r2SCAN meta-GGA gives Hf4AlC2Sb (P-6m2) a main component V<sub>zz</sub> of the EFG tensor at Sb of -19.6 ×10²¹ V/m², an electric field gradient asymmetry η at the antimony nucleus of 0.00, a Sb quadrupolar coupling magnitude of 257 MHz and a highest Sb NQR frequency of 77.1 MHz.

r2SCAN meta-GGA predicts that Zr<sub>2</sub>NiZn (P4/mmm, tetragonal) has a main component V<sub>zz</sub> of the EFG tensor at Zr of -0.10 ×10²¹ V/m², an electric field gradient asymmetry η at the zirconium nucleus of 0.00, a Zr quadrupolar coupling magnitude of 0.432 MHz, a highest Zr NQR frequency of 0.130 MHz, a main component V<sub>zz</sub> of the EFG tensor at Ni of -1.13 ×10²¹ V/m² and an electric field gradient asymmetry η at the nickel nucleus of 0.00.

r2SCAN+U+rVV10 gives KCdCoCl5 (C2/c) a main component V<sub>zz</sub> of the EFG tensor at Co of -1.83 ×10²¹ V/m², an electric field gradient asymmetry η at the cobalt nucleus of 0.87, a Co quadrupolar coupling magnitude of 18.6 MHz and a highest Co NQR frequency of 3.66 MHz.

r2SCAN meta-GGA predicts that Sc3GeC (Pm-3m) has a main component V<sub>zz</sub> of the EFG tensor at Sc of -12.6 ×10²¹ V/m², an electric field gradient asymmetry η at the scandium nucleus of 0.00, a Sc quadrupolar coupling magnitude of 66.8 MHz, a highest Sc NQR frequency of 14.3 MHz, a main component V<sub>zz</sub> of the EFG tensor at Ge of 0.00 ×10²¹ V/m² and a main component V<sub>zz</sub> of the EFG tensor at C of 0.00 ×10²¹ V/m².

r2SCAN meta-GGA gives Sr<sub>3</sub>Pd<sub>2</sub>Ga<sub>9</sub> (Immm, orthorhombic) a main component V<sub>zz</sub> of the EFG tensor at Pd of 3.02 ×10²¹ V/m², an electric field gradient asymmetry η at the palladium nucleus of 0.57, a Pd quadrupolar coupling magnitude of 48.1 MHz and a highest Pd NQR frequency of 13.7 MHz.

r2SCAN meta-GGA gives Sr<sub>2</sub>BiMnS<sub>5</sub> (Cmc2<sub>1</sub>, orthorhombic) a main component V<sub>zz</sub> of the EFG tensor at Bi of -28.9 ×10²¹ V/m², an electric field gradient asymmetry η at the bismuth nucleus of 0.07, a Bi quadrupolar coupling magnitude of 295 MHz, a highest Bi NQR frequency of 49.2 MHz, a main component V<sub>zz</sub> of the EFG tensor at Mn of 8.74 ×10²¹ V/m² and an electric field gradient asymmetry η at the manganese nucleus of 0.56.

r2SCAN meta-GGA predicts that BaAu<sub>2</sub>As<sub>2</sub> (C2/m, monoclinic) has a main component V<sub>zz</sub> of the EFG tensor at Ba of -2.22 ×10²¹ V/m², an electric field gradient asymmetry η at the barium nucleus of 0.60, a Ba quadrupolar coupling magnitude of 12.7 MHz and a highest Ba NQR frequency of 6.71 MHz.

r2SCAN meta-GGA predicts that Y<sub>3</sub>Ni<sub>6</sub>Si<sub>2</sub> (Im-3m, cubic) has a main component V<sub>zz</sub> of the EFG tensor at Si of -0.48 ×10²¹ V/m² and an electric field gradient asymmetry η at the silicon nucleus of 0.00.

r2SCAN+rVV10 gives C32H24N2O14Rh2 (P-1) a main component V<sub>zz</sub> of the EFG tensor at N of -7.53 ×10²¹ V/m², an electric field gradient asymmetry η at the nitrogen nucleus of 0.37, a N quadrupolar coupling magnitude of 3.72 MHz, a highest N NQR frequency of 3.14 MHz, a main component V<sub>zz</sub> of the EFG tensor at Rh of -15.2 ×10²¹ V/m² and an electric field gradient asymmetry η at the rhodium nucleus of 0.35.

r2SCAN meta-GGA predicts that Ca<sub>2</sub>GaAl<sub>2</sub> (C2/m, monoclinic) has a main component V<sub>zz</sub> of the EFG tensor at Ga of 2.65 ×10²¹ V/m², an electric field gradient asymmetry η at the gallium nucleus of 0.33, a Ga quadrupolar coupling magnitude of 10.9 MHz and a highest Ga NQR frequency of 5.57 MHz.

r2SCAN+U predicts that Ca2FeWO6 (P-1) has a main component V<sub>zz</sub> of the EFG tensor at W of 7.61 ×10²¹ V/m² and an electric field gradient asymmetry η at the tungsten nucleus of 0.86.

r2SCAN+rVV10 gives HfCl4 (P2/c) a main component V<sub>zz</sub> of the EFG tensor at Hf of -9.47 ×10²¹ V/m², an electric field gradient asymmetry η at the hafnium nucleus of 0.36, a Hf quadrupolar coupling magnitude of 771 MHz and a highest Hf NQR frequency of 163 MHz.